Computed values

elementary step CH<sub>2</sub>NCH<sub>2</sub>* + * → CH<sub>2</sub>NCH* + H* on tetragonal MoSi<sub>2</sub>(112) with Si termination by harmonic transition-state theory on optB88-vdW//rev-vdW-DF2 (remark: the same calculation in rev-vdW-DF2 missed its lab check on barriers) → log10 of the rate constant of the forward reaction in s⁻¹ at 200 °C 1.8, log10 of the rate constant of the forward reaction in s⁻¹ at 300 °C 3.8, log10 of the rate constant of the forward reaction in s⁻¹ at 400 °C 5.2, log10 of the reverse rate coefficient in s⁻¹ per surface site at 300 °C, for unit coverages of the reacting species 5.3
FSG (SiOF) with 7 at.% F (modeled as Si<sub>36</sub>F<sub>8</sub>O<sub>68</sub>), reaction Si-F + NH3 → Si-NH2 + HF of one molecule with one Si-F bond, at one 1.58 Å Si–F bond selected for a low product energy, attacked Si coordinated by 1 F and 3 O, leaving F by 1 Si by transition-state theory on r²SCAN+rVV10 (remark: not checked against measurements; the glass is a bond-switching model; may be several orders of magnitude too high; no tunnelling or back reaction) → log10 of the rate constant in s⁻¹ from the pre-reaction complex at 25 °C -2.0, log₁₀ k<sub>eff</sub> (effective rate per bond in s⁻¹, equilibrium with 1 bar gas, 25 °C) -6.3
MoO<sub>2</sub>Cl<sub>2</sub>/m-ZrO<sub>2</sub>(-111) adsorption system, fluorinated surface with 18.0 fluorine atoms/nm², undissociated, 0.75 molecules/nm² by ωB97M-V//r²SCAN+rVV10 (remark: not checked against measurements; the surface is metastable, as it has a lower form; a bond of the surface opens) → E<sub>ads</sub> (negative for stable adsorption) -1.01 eV
AlN (10-10) surface, NH<sub>2</sub>:Al = 1:1 and H:N = 1:1 in the top layer, NH<sub>2</sub> on Al and H on N, reaction N-H* + TiCl4 → N-TiCl3* + HCl (first ligand exchange), surface supercell of 0.93 nm² by ωB97M-V//r²SCAN+rVV10 (remark: not checked against measurements) → adsorption energy prior to reaction, negative for binding -1.75 eV
amorphous SiO2 with 4.1 OH per nm², etch step (*O)SiF3 + HF(g) → *OH + SiF4(g) (HF breaking the last Si-O back bond, with a neighbouring group of the surface as the proton's relay; once the site has reacted with 2 HF), at a site where one Si atom starts bonded to F at 1.56, F at 1.57, F at 1.57, O at 1.60 Å, 1.45 nm² cell by HSE06-D3(BJ)//r²SCAN+rVV10 (remark: not checked against measurements; one patch of a glass that a learned potential made; one site of one small amorphous model; the surface is metastable, as it has a lower form) → pre-reaction adsorption energy, negative for a bound state -0.58 eV, ΔE<sub>r</sub> from isolated reactants to desorbed products -0.16 eV, ΔE<sub>rxn</sub> (separated reactants → adsorbed products, before desorption) -0.44 eV, product desorption energy 0.28 eV
tetragonal dimolybdenum nitride (I4<sub>1</sub>/amd), Co substituting for Mo by optB86b-vdW on r²SCAN geometries (remark: not checked against measurements; the host's order may not be its lowest; the perfect host can distort, which makes this less sure; may not be converged with the cell's size) → heat of solution of cobalt (references: bulk Co and bulk Mo) 0.58 eV
bare Ru(0001), reaction SiH(NMe2)3 → Si(NMe2)3* + H* (SiH(NMe2)3 = tris(dimethylamino)silane) at a full inhibitor layer of aniline (bound by aniline → C6H6N* + ½ H2; 1.9 per nm²), less one molecule per cell,, 1.57 nm² cell by r²SCAN+rVV10 (remark: not checked against measurements) → ΔE<sub>rxn</sub> (separated reactants → adsorbed products) -3.12 eV
Langmuir–Hinshelwood reaction between Al(CH<sub>3</sub>CH(CH<sub>2</sub>)CH<sub>3</sub>)3* and TiF<sub>4</sub>* giving Al(CH<sub>3</sub>CH(CH<sub>2</sub>)CH<sub>3</sub>)3F* and TiF<sub>3</sub>* on an Al-terminated γ-TiAl(110) slab by harmonic transition-state theory on r²SCAN+rVV10//rev-vdW-DF2 (remark: the same calculation in rev-vdW-DF2 missed its lab check on barriers; a lower path, on which other bonds change too, may exist; a much lower path may exist; the slab's lower magnetic state isn't used; further bonds break past the saddle) → log₁₀(k<sub>1</sub>/s⁻¹), forward step, per site with θ = 1 for each adsorbed reactant, T = 200 °C -11.0, log₁₀(k<sub>1</sub>/s⁻¹), forward step, per site with θ = 1 for each adsorbed reactant, T = 300 °C -6.5, log₁₀(k<sub>1</sub>/s⁻¹), forward step, per site with θ = 1 for each adsorbed reactant, T = 400 °C -3.4
the aqueous conversion of [CeO(H2O)6]²⁺ (pentagonal bipyramidal, singlet) to [CeO(H2O)5]²⁺ (octahedral, singlet), balanced by liquid water by ωB97M-V/SMD//B3LYP-D4 with no outer waters (remark: not checked against measurements) → ΔG⦵ at 25 °C 8.7 kJ/mol
gaseous SiMe3(NHMe), name: trimethyl(methylamino)silane by ωB97X-D3(BJ) → zero-point vibrational energy (ZPVE) 4.514 eV
Ni(CH<sub>3</sub>N(CH<sub>3</sub>)CH<sub>2</sub>C(CH<sub>3</sub>)O)* on Al/Ni-terminated NiAl(110) by RPBE//rev-vdW-DF2 (remark: the same calculation in rev-vdW-DF2 missed its lab check) → formation energy (reference states: Ni(s), CH<sub>4</sub>(g), H<sub>2</sub>O(g), NH<sub>3</sub>(g), H<sub>2</sub>(g)) 6.64 eV
stack of C11b MoSi<sub>2</sub>(110) (bottom), 11 atomic layers of Ta-terminated rocksalt TaN(111) (middle) and C11b MoSi<sub>2</sub>(110) (top), bottom/middle/top, surface cell ratio 3:7:3, ε<sub>max</sub> = 3.3%, in-plane rotation of close-packed rows between adjacent crystals 19° (lower interface), 19° (upper interface) by GGA-PBEsol (remark: the same calculation in r2SCAN missed its lab check; an idealized interface; a lower structure may exist) → work of adhesion, TaN and upper MoSi<sub>2</sub> 4.93 J m-2
interstitial-type H defect near the boundary of non-crystalline HfO<sub>2</sub> on non-crystalline In<sub>2</sub>O<sub>3</sub>, 5.4 Å deep in the amorphous HfO<sub>2</sub> measured from interface #2, number of bonds: 1 to O for charge +1 e, 2 to Hf for charge -1 e by HSE06 (remark: one site in one model; one charge is only metastable; this method missed its lab check; includes rebonding) → Franck–Condon (vertical) transition level from charge 0 to +1, above E<sub>v</sub> of a-In<sub>2</sub>O<sub>3</sub> 0.59 eV, reorganization energy in the final charge state, q = 0 → +1 4.99 eV, ΔQ (+1/0) 21.4 amu^½ Å
pristine Co(0001), C atom (in C5H5Mg; bonded to H, 2 C and Mg; one of 5 alike) of reacted MgCp2 (split into C5H5Mg (on Co) and C5H5 (on Co)), adsorbed at a surface density of 1.19 × 10¹⁴ per cm² by PBEsol ΔSCF on r²SCAN+rVV10 geometries (remark: its lab check passed, but had no case like this; other products may be lower; the hole is probably overscreened in this small cell; a charge-transfer final state, so the main line may lie higher) → C 1s core-level binding energy (CLBE, Fermi-level reference, aligned to one measured peak) 284.57 eV
[TeF<sub>4</sub>(H<sub>2</sub>O)] dissolved in water, distorted SPY-5, singlet by ωB97M-V/SMD//B3LYP-D4 with no outer waters → E(HOMO) -11.383 eV, E<sub>LUMO</sub> (possibly a diffuse state) 0.107 eV, ΔG<sub>solv</sub> (implicit solvent) -114.0 kJ/mol, electric dipole moment (μ) 9.78 D
bare Mo(110), reaction Mo(CO)6 → Mo(CO)5* + CO* at a full inhibitor layer of benzenethiol (bound by PhSH → C6H5* + S* + ½ H2; 2.0 per nm²), 1.54 nm² cell, gas at 10 Pa by transition-state theory on optB88-vdW//r²SCAN+rVV10 (remark: not checked against measurements; the product can fall back, so it assumes a further step that takes 1 s; with estimated vibrations) → log10 of the net turnover frequency in s⁻¹ at 150 °C, neglecting competing reactions -3.6, log10 of the net turnover frequency in s⁻¹ at 250 °C, neglecting competing reactions -3.7, log10 of the net turnover frequency in s⁻¹ at 350 °C, neglecting competing reactions -4.9
gas-phase dissociative electron attachment e⁻ + Ta(NtBu)H → TaH⁻ + NtBu by CCSD(T)//ωB97X-D3(BJ) (remark: not checked against measurements; a ground state's spin is unsure; lacks the spin-orbit correction) → thermodynamic threshold energy at 0 K 5.40 eV
amorphous form of InGaZnO<sub>4</sub>, H atom (neighbours Zn at 1.65 Å (which has 3 O), In at 2.16 Å (5 O), In at 2.43 Å (5 O); nearest O at 2.62 and 2.67 Å) at an O vacancy holding two H (charge +2; as one H on metal and a hydroxyl; the missing O was bonded to 3 In and 1 Zn; nearest metals Zn at 1.7 Å, In at 2.2 Å, In at 2.3 Å, In at 2.5 Å and Zn at 3.0 Å) by HSE06 on r²SCAN geometries (remark: such values missed their lab check, which had only other elements; a learned potential made the glass) → nuclear quadrupole coupling constant C_Q of ²H 0.050 MHz, electric-field-gradient (EFG) asymmetry η 0.24
4H-silicon carbide (P6<sub>3</sub>mc), N substituting for C adjacent to F substituting for C, 4H polytype, charge -1, spin 1/2, on the hexagonal site of C and the quasi-cubic site of C, about C1 symmetry, nucleus: Si with 3 C at 1.88 to 1.96 Å and 1 F at 2.01 Å, with the most spin by HSE06 (remark: the isotropic part lacks core polarization) → weakest principal silicon-29 hyperfine coupling -324 MHz, middle principal silicon-29 HFC value by magnitude -327 MHz, largest-magnitude principal component of A(²⁹Si) -412 MHz
Nb2N (P-31m), Ag migration by the vacancy mechanism, on Nb's site, paired with a vacancy of Nb by PBEsol on r²SCAN geometries (remark: not checked against measurements; activation energies built on it missed their lab check) → E<sub>m</sub> in the (001) plane 3.38 eV, upper-bound activation energy for migration in three dimensions 3.64 eV, highest transition-state energy among the impurity hops, referenced to the ground-state impurity–vacancy complex 0.88 eV
N on O's site in amorphous In-Zn oxide (In:Zn = 1:2), at an O site originally bonded to Zn at 1.92 Å, Zn at 1.99 Å, Zn at 2.06 Å, In at 2.28 Å by r²SCAN (remark: a learned potential made the glass; not checked against measurements, and a related check on crystals missed; a single hole may be bound too weakly; one site in one model) → donor ionization energy (+1/0) 0.04 eV, (0/−1) charge transition level below the CBM 0.11 eV, (+1/0) charge transition level above the VBM 0.93 eV, acceptor ionization energy (0/−1) 0.86 eV
α-AlF3(01-12) at its fivefold site, ligand transfer F* + SiCl2(CH3)2 → Cl* + SiFCl(CH3)2, which hands Cl to a top Al atom (originally bonded to 5 F), 1.92 nm² cell by r²SCAN+rVV10 (remark: the ligand ends on another atom) → Cl-Al distance in the product between the atoms that were meant to bond 3.81 Å
gaseous CF2Cl2, name: dichlorodifluoromethane by binary-encounter-Bethe (BEB) theory on Hartree-Fock orbitals with an ωB97M-V threshold (remark: not checked against measurements) → electron collisional ionisation rate coefficient in a Maxwellian plasma with kT_e = 2 eV 6.8e-17 m³/s, electron collisional ionisation rate coefficient in a Maxwellian plasma with kT_e = 3 eV 8.2e-16 m³/s, electron collisional ionisation rate coefficient in a Maxwellian plasma with kT_e = 5 eV 7.2e-15 m³/s, electron collisional ionisation rate coefficient in a Maxwellian plasma with kT_e = 10 eV 4.7e-14 m³/s
hydrogen interstitial (H_i) in a-In-Ga-Zn-O with In:Ga:Zn = 3:2:1, simulation cell of 174 atoms, sample ID 6 by r²SCAN + transition-state theory (remark: a learned potential made the glass; not checked against measurements) → H/D diffusivity ratio, D<sub>H</sub>/D<sub>D</sub>, at 100 °C 2.5, H/D diffusivity ratio, D<sub>H</sub>/D<sub>D</sub>, at 200 °C 1.8, H/D diffusivity ratio, D<sub>H</sub>/D<sub>D</sub>, at 300 °C 1.5, H/D diffusivity ratio, D<sub>H</sub>/D<sub>D</sub>, at 400 °C 1.3